Computed values

Within r²SCAN+rVV10, the reaction N-H* + Ni(iPr-amd)2 → N-Ni(iPr-amd)* + HiPr-amd (first ligand exchange; iPr-amd = N,N'-diisopropylacetamidinato) on β-Si3N4(0001) bearing 6.0 NH2 groups and 6.0 NH groups per nm² (1.50 nm² supercell) is found to have a Bader charge of the reacting H atom at the transition state of 0.52 e and a Bader charge of the reacting Ni atom at the transition state of 1.17 e.
Within r²SCAN+rVV10, the reaction O-H* + Ti(NMe2)4 → O-Ti(NMe2)3* + HNMe2 (first ligand exchange) on hydroxylated β-Ga2O3(010), with 5.8 terminal OH and 5.8 bridging OH per nm² (1.37 nm² cell) is found to have a Bader charge of the reacting H atom at the transition state of 0.58 e, a Bader charge of the reacting Ti atom at the transition state of 2.09 e and a Bader charge of the reacting N atom at the transition state of -1.21 e.
Within r²SCAN+rVV10, the reaction OH* + MeOH → OMe* + H2O (surface group's replacement) on hydroxylated bixbyite Y2O3(111) facet with bridging OH groups at a density of 3.1 per square nanometre (cell area 1.94 nm²) (remark: charges from the smooth valence density) is found to have a Bader charge of the reacting H atom at the transition state of 0.66 e.
The reaction O-H* + GaCl3 → O-GaCl2* + HCl (first ligand exchange) on hydroxylated rutile SnO2(110) (4.7 terminal OH nm⁻², 4.7 bridging OH nm⁻²) (1.29 nm² supercell) was studied in r²SCAN+rVV10 (remark: sensitive to the slab's thickness), where its Bader charge of the reacting H atom at the transition state equals 0.51 e, its Bader charge of the reacting Ga atom at the transition state equals 1.80 e and its Bader charge of the reacting Cl atom at the transition state equals -0.58 e.
Within r²SCAN+rVV10, the reaction O-H* + ZnEt2 → O-ZnEt* + C2H6 (first ligand exchange) on La2O3 (0001) (hexagonal, hydroxylated, 10.0 OH/nm²) (1.20 nm² supercell) is found to have a Bader charge of the reacting H atom at the transition state of 0.48 e, a Bader charge of the reacting Zn atom at the transition state of 1.04 e and a Bader charge of the reacting C atom at the transition state of -0.35 e.
Within r²SCAN+rVV10, the reaction Et* + H* → C2H6 (ligand's removal by adsorbed hydrogen; following C2H6 → Et* + H*) on bare W(110) surface (1.13 nm² supercell) is found to have a Bader charge of the reacting H atom at the transition state of -0.18 e.